Simulation summary

hybrid DFT (HSE06) gives AlSnGe2C3N (space group Pm, monoclinic) a heat of formation of 0.18 eV per atom.
DFT (r2SCAN) predicts that intermetallic LaIrZn (space group P-6m2, hexagonal) (uniaxial strain ∥ [1-100]: +1.6%) has a frequency of the lowest Γ-point optical mode (negative values denote imaginary frequencies) of 61.34 cm-1.
EAM (force field) predicts that intermetallic Zr2Mo (space group P-3m1, trigonal) has a volume of 20.0 Å^3/atom.
PET-OMAD-S (machine-learned potential) predicts that ordered CuIn0.5Al0.5S2 (space group I-42m, tetragonal) (uniaxial strain ∥ [001]: -1.5%) has an E_strain of 0.580 meV per atom and a uniaxial stress (tension positive) of -0.658 GPa.
evGW0@PBEsol predicts that zinc bismuth fluoride (ZnBi2F8) (space group C2/m, monoclinic) has a calculated energy band gap of 7.52 eV.
hybrid DFT (HSE06) gives intermetallic SrAuBi (space group I41md, tetragonal) an electronic DOS in a window of about ±0.2 eV centered on the Fermi energy of 0.247 states/eV per atom.
DFT (r2SCAN) predicts that iron aluminum silicide (FeAl2Si) (space group P63/mmc, hexagonal) has a volume of 13.1 Å^3/atom.
DFT-PBEsol predicts that LaCu (space group P63/mmc) (on the lattice of LaIr) (remark: doubtful) has an average Fermi velocity of 2.675 10⁵ m/s.
PET-OMat-S (machine-learned potential) gives ordered Mg0.25Zn0.75S0.25Se0.75 (space group Cm, monoclinic) a volume of 23.5 Å^3/atom.
DFT (r2SCAN) gives barium gold zinc germanide (BaAuZnGe2) (space group I4mm, tetragonal) a density of 8.047 g cm⁻³, an average distance from each atom to its closest neighbor of 2.811 angstrom, a lattice parameter a of 4.587 angstrom, a c-axis lattice parameter of 10.69 angstrom and an average distance from the Zn site to its 5 nearest neighbors of 2.673 angstrom.
DFT (LDA) gives ordered In0.2Sc0.2Al0.6N (space group R3m, rhombohedral) (uniaxial strain ∥ [0001]: -2.4%) an E_strain of 7.045 meV per atom and a uniaxial stress (tension positive) of -7.813 GPa.
HISS gives ZnLuGaSe2STe (space group P1, triclinic) a volume of 27.5 Å^3/atom.
TM gives intermetallic Hf4ZrRh (space group P4/mmm, tetragonal) an electronic DOS in a window of about ±0.2 eV centered on the Fermi energy of 1.008 states/eV per atom.
DFT-PBEsol gives intermetallic MgRh5 (space group P-62m, hexagonal) (biaxially strained by +1% in the (0001) plane) a volume of 14.1 Å^3/atom.
DFT (r2SCAN) gives ordered Rb0.5Na0.5LiSe (space group P4mm, tetragonal) a density of 3.138 g cm⁻³, an average distance from each atom to its closest neighbor of 2.785 angstrom, a lattice parameter a of 4.334 angstrom, a c-axis lattice parameter of 7.896 angstrom and an average distance from the Se site to its 4 nearest neighbors of 2.609 angstrom.
SG4 predicts that intermetallic HfCu2 (space group P6/mmm, hexagonal) (biaxially strained by +1.5% in the (0001) plane) (remark: doubtful) has an E_strain of 4.427 meV per atom.